r2SCAN+rVV10 run on antipolar o-Hf0.5Zr0.5O2 (Pbca) with 6.25% La cation substitution compensated by 1.56% vacancies on the O sublattice, epitaxially strained to the (001) plane of the polar phase at 0% biaxial strain, in its own lowest-energy orientation, single Hf15Zr15La2O63 SQS finished: mean Bader charge of La = 2.14 e, mean Bader charge of Hf = 2.73 e, mean Bader charge of Zr = 2.68 e, mean Bader charge of O = -1.36 e
r2SCAN+rVV10 run on lanthanum and tantalum co-doped tetragonal-phase ZrO2 (P42/nmc), at 6.25% and 6.25% of cation sites, respectively, epitaxially strained to the (001) plane of the polar phase at +2% biaxial strain, in its own lowest-energy orientation, single Zr28La2Ta2O64 SQS (remark: the tetragonal cell is distorted, and is tetragonal only on average) finished: mean Bader charge of La = 2.17 e, mean Bader charge of Zr = 2.69 e, mean Bader charge of Ta = 3.01 e, mean Bader charge of O = -1.34 e
r2SCAN+rVV10 run on Hf0.5Zr0.5O2 in the tetragonal P42/nmc structure with La replacing 12.5% of the cations, charge-balanced by vacancies on 3.12% of the O sites, epitaxially strained to the (001) plane of the polar phase at 0% biaxial strain, in its own lowest-energy orientation, single Hf14Zr14La4O62 SQS (remark: the tetragonal cell is distorted, and is tetragonal only on average) finished: mean Bader charge of La = 2.14 e, mean Bader charge of Hf = 2.73 e, mean Bader charge of Zr = 2.69 e, mean Bader charge of O = -1.36 e
r2SCAN+rVV10 run on vacancy-compensated La-doped Pca2₁ Hf0.75Zr0.25O2, La on 6.25% of cation sites and vacancies on 1.56% of O sites, stress-free, Hf23Zr7La2O63 SQS supercell, one configuration finished: mean Bader charge of La = 2.14 e, mean Bader charge of Hf = 2.73 e, mean Bader charge of Zr = 2.68 e, mean Bader charge of O = -1.36 e
r2SCAN+rVV10 run on antipolar orthorhombic (Pbca) ZrO2 with La on 12.5% of the cation sites and compensating vacancies on 3.12% of the O sites, with the dopants filling adjacent cation planes in turn, normal to the polar phase's b axis, Zr28La4O62 cell at its equilibrium lattice parameters finished: mean Bader charge of La = 2.13 e, mean Bader charge of Zr = 2.68 e, mean Bader charge of O = -1.35 e
r2SCAN+rVV10 run on lanthanum and tantalum co-doped ZrO2, monoclinic P21/c polymorph, 6.25% and 6.25% of cation sites respectively, stress-free, Zr28La2Ta2O64 SQS supercell, one configuration finished: mean Bader charge of La = 2.14 e, mean Bader charge of Zr = 2.68 e, mean Bader charge of Ta = 3.03 e, mean Bader charge of O = -1.33 e
r2SCAN+rVV10 run on monoclinic (P21/c) ZrO2 with La on 6.25% of the cation sites and compensating vacancies on 1.56% of the O sites, with the dopants filling adjacent cation planes in turn, normal to the polar phase's b axis, stress-free, Zr30La2O63 cell finished: mean Bader charge of La = 2.14 e, mean Bader charge of Zr = 2.68 e, mean Bader charge of O = -1.34 e
r2SCAN+rVV10 run on antipolar orthorhombic (Pbca) HfO2 with La on 3.12% of the cation sites and Nb on 3.12% of the cation sites, stress-free, one quasi-random Hf30LaNbO64 cell finished: mean Bader charge of La = 2.15 e, mean Bader charge of Hf = 2.73 e, mean Bader charge of Nb = 2.88 e, mean Bader charge of O = -1.36 e
r2SCAN+rVV10 run on polar orthorhombic (Pca21) HfO2 with La on 12.5% of the cation sites and Nb on 12.5% of the cation sites, stress-free, Hf24La4Nb4O64 SQS supercell, one configuration finished: mean Bader charge of La = 2.14 e, mean Bader charge of Hf = 2.73 e, mean Bader charge of Nb = 2.86 e, mean Bader charge of O = -1.34 e
r2SCAN+rVV10 run on monoclinic (P21/c) ZrO2 with La on 6.25% of the cation sites and Nb on 6.25% of the cation sites, clamped to the polar phase's (001) plane at +2% biaxial strain, in its own lowest orientation, one quasi-random Zr28La2Nb2O64 cell finished: mean Bader charge of La = 2.15 e, mean Bader charge of Zr = 2.68 e, mean Bader charge of Nb = 2.87 e, mean Bader charge of O = -1.33 e
r2SCAN+rVV10 run on tetragonal (P42/nmc) HfO2 with La on 6.25% of the cation sites, compensating vacancies on 1.56% of the O sites and uncompensated vacancies on 3.12% of the O sites, stress-free, one quasi-random Hf30La2O61 cell (remark: the tetragonal cell is distorted, and is tetragonal only on average) finished: mean Bader charge of La = 2.15 e, mean Bader charge of Hf = 2.65 e, mean Bader charge of O = -1.37 e
r2SCAN+rVV10 run on monoclinic (P21/c) HfO2 with La on 6.25% of the cation sites and Nb on 6.25% of the cation sites, clamped to the polar phase's (001) plane at 0% biaxial strain, in its own lowest orientation, one quasi-random Hf28La2Nb2O64 cell finished: mean Bader charge of La = 2.14 e, mean Bader charge of Hf = 2.72 e, mean Bader charge of Nb = 2.87 e, mean Bader charge of O = -1.35 e